DFT results

Crystal & System & Method & Remark & ΔE$_{sub}$ of Be relative to the most stable Be state there [eV] & Energy penalty for Be as an interstitial or interstitialcy relative to its most stable state there [eV] \\
\hline
interphase-boundary diffusion of Be along coincidence-matched Rh(111)/O-terminated α-quartz SiO$_{2}$(0001) & coincidence-site match of 13:4 surface cells, θ = 13.9°, SiO$_{2}$ strain -1.5%, -1.5% & PBEsol & the same calculation in r2SCAN missed its lab check; an idealized interface & 1.23 & 0.00 \\